Computed values

Within r2SCAN+rVV10, LiCuUTe3 (P21/m) is found to have an electronic DOS at the Fermi energy of 0.23 per eV per atom.

Within r2SCAN, η-TiNi3 is found to have an electronic DOS at the Fermi energy of 0.17 per eV per atom.

Within r2SCAN, K2Ga2Sn (I4/mmm) is found to have an electronic DOS at the Fermi energy of 0.25 per eV per atom.

Within r2SCAN, Hf2ZrC3 (P-3m1) is found to have an electronic DOS at the Fermi energy of 0.12 per eV per atom.

Within r2SCAN, Sc6Ru5Ir (Immm) is found to have an electronic DOS at the Fermi energy of 0.62 per eV per atom.

Ni6RhIr (P-6m2) was studied in r2SCAN, where its electronic DOS at the Fermi energy equals 1.36 per eV per atom.

ErCr2Si2 (I4/mmm) was studied in r2SCAN, where its electronic DOS at the Fermi energy equals 0.42 per eV per atom.

Mg5Rh6Bi (Cmmm) was studied in r2SCAN, where its electronic DOS at the Fermi energy equals 0.34 per eV per atom.

SrRuPF (P4/nmm) was studied in r2SCAN, where its electronic DOS at the Fermi energy equals 0.24 per eV per atom.

Within r2SCAN, Ca2AgAuP2 (P-6m2) is found to have an electronic DOS at the Fermi energy of 0.012 per eV per atom.

Within r2SCAN, Sc3ZrBi2 (P-4m2) is found to have an electronic DOS at the Fermi energy of 0.81 per eV per atom.

Within r2SCAN, Ca3Ag9Ga2 (Immm) is found to have an electronic DOS at the Fermi energy of 0.35 per eV per atom.

CaYMn2O6 (Pmn21) was studied in r2SCAN+U, where its electronic DOS at the Fermi energy equals 0.14 per eV per atom.

Within r2SCAN, Sr3Zn5 (C2/m) is found to have an electronic DOS at the Fermi energy of 0.63 per eV per atom.

Within r2SCAN, La8PtGa2 (C2/m) is found to have an electronic DOS at the Fermi energy of 0.79 per eV per atom.

Within r2SCAN, Y2Pt4CuAs3 (P-4m2) is found to have an electronic DOS at the Fermi energy of 0.48 per eV per atom.